At the DFT (r2SCAN) level, Ac3C4 [Cmmm] shows a bulk modulus K of 77 GPa.
At the r²SCAN+U level, K3Ni2SbO6 [C2/m] shows a bulk modulus K of 110 GPa.
According to DFT (r2SCAN), Zn3SeS2 [Cc] has a bulk modulus K of 74 GPa.
According to r²SCAN+U, CaThV2O8 [C2/c] has a bulk modulus K of 111 GPa.